Simulation summary

When a Ti4AuIn3(110) slab in No. 123 (t_film = 8.3 Å) is calculated with DFT-LDA (remark: doubtful: it includes the strain energy of another functional's geometry), the surface formation energy is 1.72 J m⁻². When a Sr2ZrO4(010) slab in No. 55 (t_film = 5.1 Å) is calculated with rigid-ion Morse (force field), the surface formation energy is 1.32 J m⁻². We ran r2SCAN+SOC on an YbHg(110) slab in No. 221 (t_film = 15.6 Å) (remark: doubtful: it includes the strain energy of another functional's geometry) and found that its surface formation energy is 0.90 J m⁻². When the (11-20) surface of CaMgAu2 in R-3m (11.6 Å film) is calculated with DFT-LDA (remark: doubtful: it includes the strain energy of another functional's geometry), the surface formation energy is 0.98 J m⁻².